Calculated properties

| Crystal | Symmetry | Method | Result |
|---|---|---|---|
| thallium cadmium iodide (TlCdI3) | Pnma, orthorhombic | r2SCAN | ρ_calc 6.15 g/cm^3; energy above the lowest-energy combination of other phases 4 meV/atom; cohesive energy per atom 2.12 eV atom⁻¹ |
| platinum gallium tungsten oxide (PtGa2WO6) | Cmmm, orthorhombic | r2SCAN | ρ_calc 9.87 g/cm^3; energy above the lowest-energy combination of other phases 394 meV/atom; cohesive energy per atom 5.21 eV atom⁻¹ |
| Y3NiAl5 intermetallic | P-62m, hexagonal | r2SCAN | ρ_calc 4.24 g/cm^3; cohesive energy per atom 4.48 eV atom⁻¹; density of states at the Fermi level 0.283 per eV per atom |
| RbMn2AsS | I4mm, tetragonal | r2SCAN+rVV10 | ρ_calc 4.30 g/cm^3; energy above the lowest-energy combination of other phases -28 meV/atom; cohesive energy per atom 3.72 eV atom⁻¹ |